crystal	space group	system	theory	remark	result
LiNiSbO4	Imma, #74	temperature: 300, grain: 20, mass of: Li, mass: 1.0	Boltzmann equation in r²SCAN+U, with Li's mass set to 1	without scattering by spins	κ_lat,b(300 K) from r²SCAN+U BTE calculations with the mass of one atomic species changed 28.48 W/(m·K); c-axis lattice thermal conductivity at 300 K from the Boltzmann transport equation in r2SCAN+U with the atomic mass of one element modified 17.05 W/(m·K); average lattice thermal conductivity for a grain size of 20 nm at 300 K (BTE, r2SCAN+U, atomic mass of one element changed) 5.02 W/(m·K)
Sc5N4	C2/m, #12	-	r²SCAN	-	total magnetic moment per atom 0.00 μ_B/atom
Zn3Zr2O7	Cmc21, #36	-	r²SCAN+rVV10	-	total magnetic moment per atom 0.00 μ_B/atom
titanium dioxide-II	Pbcn, #60	gap: HSE06, wavelength: 589, thickness: 500	r²SCAN with independent particles and HSE06's gap, at 589 nm	-	real part of the refractive index at 589 nm (provided the direct gap exceeds the photon energy) 2.51; refractive-index anisotropy Δn at 589 nm (when below the direct energy gap) 0.199
Sr5Tl3	I4/mcm, #140	-	r²SCAN	-	B0 23 GPa
potassium lanthanum tungstate	C2/m, #12	-	r²SCAN with independent particles and HSE06's gap, at long wavelengths	-	zero-frequency birefringence at the independent-particle level 0.027; index of refraction n(λ → ∞) at the independent-particle level 2.00
PaSc3Os4	P4/mmm	(100) surface	r²SCAN	-	surface energy per unit area 2.14 J/m^2
OsSbSe	P21/c, #14	-	HSE06, with r²SCAN's spin-orbit correction	-	calculated bandgap of the photodiode absorber 1.69 eV
Ag2CdSiTe3Se	Cm, #8	-	HSE	-	average volume per atom 30.2 A^3/atom
MgNiMn3O8	R-3m, #166	-	r²SCAN+U	-	density 4.47 g/cm3; energy above the convex hull of competing phases 43 meV per atom
sodium orthogermanate	P-1, #2	-	Boltzmann equation in r²SCAN	-	relative coherence contribution to the lattice thermal conductivity at 300 K (BTE, r2SCAN) 16.16 %; κL anisotropy (max/min) at 300 K from the r²SCAN phonon BTE 1.19; 300 K lattice thermal conductivity (LTC) in the lowest-κ direction from r2SCAN Boltzmann transport calculations 3.14 W/(m·K); mean relative phonon linewidth at 300 K (BTE, r2SCAN) 3.01 %; isotropic average of the lattice thermal conductivity tensor at 300 K (Boltzmann transport, r2SCAN meta-GGA) 3.40 W/(m·K); r2SCAN orientationally averaged lattice thermal conductivity κ_lat for 20 nm grains at 300 K 2.02 W/(m·K)
TlAgCdTe3	Cm	-	r²SCAN	-	E_f -0.29 eV/atom
HfNi2	I4/mmm, #139	-	r²SCAN	-	calculated E_gap 0.00 eV
Te2O5	P21	-	an optimally tuned hybrid with spin-orbit coupling	-	calculated E_gap 3.86 eV
MgZnS2	P-4m2	-	full matrix elements in PBEsol, on HSE06's bands	-	electron mobility μe (full matrix elements) 300 cm2/V·s
Li2Ca2Si5O13	P-1	-	r²SCAN	-	r2SCAN-BTE phonon thermal conductivity at 300 K, maximised over all directions 2.48 W/(m·K)
Sc2Pd3Ga	P-3m1	(10-10) surface	r²SCAN	-	work function 3.88 eV
Ba3CaPd	Cm, #8	-	r²SCAN	-	calculated E_gap 0.00 eV
Cs2Li2TiO4	P-1, #2	-	r²SCAN	-	B0 40 GPa
Zn3Se2S	Cc, #9	-	Boltzmann equation in r²SCAN	-	κL anisotropy (max/min) at 300 K from the r²SCAN phonon BTE 1.13; 300 K lattice thermal conductivity (LTC) in the lowest-κ direction from r2SCAN Boltzmann transport calculations 13.85 W/(m·K); mean relative phonon linewidth at 300 K (BTE, r2SCAN) 1.22 %; isotropic average of the lattice thermal conductivity tensor at 300 K (Boltzmann transport, r2SCAN meta-GGA) 14.68 W/(m·K)
Ca2ZnGa7	C2, #5	-	r²SCAN	-	total magnetic moment per atom 0.00 μ_B/atom
Nb3S4	P63/m, #176	-	r²SCAN	-	total magnetic moment per atom 0.00 μ_B/atom
Bi3FeMo2O12	C2/c	-	r²SCAN+U	-	B0 82 GPa
CoNbO4	I41md, #109	-	r²SCAN+rVV10	-	density 5.89 g/cm3; energy above the convex hull of competing phases 66 meV per atom; cohesion energy 6.08 eV/atom